Ag2Te (P21/m): calculated and measured properties

Density
- calculated, PBE: 3.1 g/cm³
- lab: 8.5 g/cm³ (monoclinic)